Computed values

| Crystal | Case | Method | Remark | Lower estimate of log10 of the relative uptake rate, Cu(111) vs. SiOCH, at T = 250 °C | Upper limit of log10 of the uptake rate on Cu(111) over that on SiOCH at 250 °C |
|---|---|---|---|---|---|
| bare Cu(111) versus methylated amorphous SiO₂ (a model of SiOCH), with 2.8 Si-CH₃ and 1.4 OH per nm² | initial uptake of tricarbonyl(2,3-dimethylbutadiene)ruthenium after the inhibitor pyridine (100 Pa; a layer with a one-molecule gap in each cell wherever it stays), precursor partial pressure 10 Pa | transition-state theory on r²SCAN+rVV10 (no better than guessing on published processes) | this method missed its lab check on sticking probabilities; first steps on ideal surfaces, not a film's selectivity; one patch of a glass that a learned potential made; the limits are for a further step that takes 1 s or no time; the slab may have a lower form; this approach missed its lab check on selectivity; uptake on Cu(111) is rough; uptake on SiOCH may be too low | -7.4 | -5.8 |